Calculations on the band of the O-H stretch of OH bonded to Al (one mode per cell) at the reacting site after the step O-H* + HfCl4 → O-HfCl3* + HCl on saturated AlN(101̄0) with one Al–OH bond per topmost Al and one N–H bond per topmost N (simulation cell of 0.9 nm²) with rev-vdW-DF2 (remark: not checked against measurements; the product may have lower forms) yield an IR intensity per cell with the field normal to the surface of 40 km/mol.
Calculations on the etch reaction CdF2(s) + 2 HBr(g) → CdBr2(g) + 2 HF(g) of CdF₂ bulk in Fm-3m with RPBE//r2SCAN+rVV10 (remark: only r2SCAN+rVV10 has a lab check's verdict) yield an overall reaction energy, normalized per atom removed of -0.49 eV.
Calculations on the recoil ejection of Mo from the surface of initially bare Mo(110), then modified (added S: 1.2 per nm²) (kick along the outward normal to the Mo atom, which has 10 Mo-Mo and 1 Mo-S bonds to the surface and lies 1.66 Å below the highest atom, 0.84 nm² cell at 0 K, one trajectory after a recoil of 7.748 eV) with r2SCAN molecular dynamics yield a ΔE_pot at 146.1 fs of 6.71 eV, a ΔE_pot at 192.81 fs of 6.89 eV and a ΔE_pot at 252.26 fs of 7.19 eV.
Calculations on the band of the Hf-Cl stretch of Cl bonded to Hf (the higher in wavenumber of 2 such; one mode per cell) at the reacting site after the step HfCl4 → HfCl3* + Cl* on adsorbate-free InAs(110) (simulation cell of 1.6 nm²) with PBEsol (remark: the product may have lower forms) yield a mean bond distance of the stretching bonds of 2.282 Å.
Calculations on wurtzite GaN containing 4.17 at.% iron relative to total cations (fully relaxed, single Ga₄₆Fe₂N₄₈ SQS, single domain) with r2SCAN+rVV10 yield a clamped-ion contribution to the piezoelectric constant e33 of -0.90 C/m2, an e33^int of 1.68 C/m2 and a C33 at fixed internal atomic coordinates of 460 GPa.
With r2SCAN on r2SCAN+rVV10 geometries, we obtain for the adsorbed product of the step O-GaEt2* + NH3 → O-GaEt(NH2)* + C2H6 (earlier: GaEt3 binds at O-H and loses Et as C2H6) on α-cristobalite SiO2(101) with 4.9 single silanols per nm² (coverage 0.61 per nm²) (remark: the product may have lower forms) a vacuum level with the adsorbate relative to that of the adsorbate-free surface of -0.40 eV.
With optB86b-vdW on r2SCAN geometries, we obtain for C-site Ni (NiC) in cubic zirconium(IV) carbide (ZrC) in Fm3̄m (remark: not checked against measurements) a heat of solution of nickel (references: bulk Ni, diamond-phase carbon) of 2.94 eV.
With r2SCAN, we obtain for an O atom (bonded to 1 In, 1 Ga and 1 Zn; 2.47 Å from the defect) at interstitial H (charge -1; as H on metal; nearest metals In at 1.8 Å, In at 2.3 Å, Ga at 2.4 Å, Ga at 2.7 Å and Ga at 3.1 Å) in amorphous multicomponent oxide with In, Ga and Zn cations in a mole ratio of 1:3:2 (remark: such values missed their lab check; a learned potential made the glass; usually not the lowest form at this charge; includes a lasting rearrangement of the glass; the sign means little, as η is near 1) a C_Q (e²qQ/h) of ¹⁷O of 5.05 MHz and an EFG asymmetry parameter η of 1.
With B3LYP-D4/C-PCM, we obtain for the transition state in the aqueous cleavage of the Ta-O bond of TaO(OH)2-OTaO(OH)2 (a cluster model of Ta2O5) by OH⁻ (4 further explicit waters, etchant at 1 mol/L, hydrolysis; at this point: Ta-O breaks) a tantalum–oxygen separation along the bond to the leaving group of 2.930 Å and an imaginary frequency (absolute value) of 69 1/cm.
With binary-encounter-Bethe (BEB) theory on G0W0 levels//ωB97X-D3(BJ), we obtain for gaseous Sc(OH)(OiPr)2 (name: hydroxodiisopropoxoscandium) (remark: not checked against measurements) a total ionization cross section at an incident electron energy of 70 eV of 27.2 Å², a total ionization cross section at an incident electron energy of 100 eV of 26.9 Å², a total ionization cross section at an incident electron energy of 200 eV of 21.8 Å², a total ionization cross section at an incident electron energy of 500 eV of 13.0 Å² and a total ionization cross section at an incident electron energy of 1000 eV of 7.92 Å².
Calculations on the Si–O complex (Si_C–Oᵢ) in 4H-carborundum (4H polytype, charge -1, spin 1/2, on the hexagonal site of C, about Cs symmetry, nucleus: Si with 4 C at 1.88 to 1.89 Å, 4.89 Å from the atom with the most spin) with DD-PBE0 on HSE06 geometries (remark: this charge is never the stable one; the isotropic part lacks core polarization) yield an isotropic hyperfine constant a(²⁹Si) of -26.8 MHz and a ²⁹Si dipolar hyperfine coupling T (A∥ = a_iso + 2T) of -2.23 MHz.
Calculations on an interstitial nitrogen atom paired with a substitutional sulfur atom on the ruthenium site in hexagonal elemental ruthenium (Ru) in P6₃/mmc (separated by 4.33 Å, 1 host atom adjacent to both, 5 Ru around N, 96-site supercell) with PBEsol on rescaled r2SCAN geometries (remark: not checked against measurements; the interaction reaches far, so further shells and periodic images may matter) yield a pair binding energy (positive when binding is favorable) of 0.343 eV.
With r2SCAN, we obtain for an interstitial Mg atom (Mgᵢ) in trigonal ditantalum carbide (Ta₂C) in P3̄m1 a QTAIM atomic charge q(Mg) of 1.37 e, a Mg magnetic moment of 0 μB, a relaxation volume ΔV_rel of 17.8 Å3, a minimum Mg-Ta distance of 2.39 Å and a minimum Mg-C distance of 2.45 Å.
Calculations on an O atom (bonded to 1 Ga and 3 Zn; 3.78 Å from the defect) at an O vacancy (charge 0; the missing O was bonded to 1 Ga and 3 Zn; nearest metals Ga at 1.4 Å, Zn at 2.0 Å, Zn at 2.4 Å, Zn at 2.5 Å and Ga at 3.4 Å) in amorphous oxide of Ga and Zn in the atomic ratio 1:2 with r2SCAN (remark: not checked against measurements; a learned potential made the glass; includes a lasting rearrangement of the glass; with the core hole its sign may differ) yield an initial-state contribution to the O 1s binding energy shift from the average over O atoms in the defect-free film of 0.05 eV and an O 1s BE shift (initial state only, same atom, defective minus pristine) of -0.40 eV.
Calculations on a Ge dangling bond (backed by two Si and one Ge) with added F near the interface of SiO2 on relaxed Si0.75Ge0.25(001) (0.9 Å into the Si0.75Ge0.25 from interface 1) with HSE06 (remark: one site in one model; the site was built around H, so may be tight; a lower structure may be missing; the passivant doesn't stay bonded at the defect; the defect moves or rebonds away from this site; not checked against measurements) yield an energy required to remove the F atom to a free neutral atom at fixed defect charge -1 of 3.59 eV.
With RPBE, we obtain for a single Nb adatom on TiN(111) with 1 ML of O occupying the sites of the next N layer (remark: the same calculation in r2SCAN+rVV10 missed its lab check on metal adatoms; an idealized termination) an adatom binding energy relative to the free atom (negative = bound) of -4.709 eV.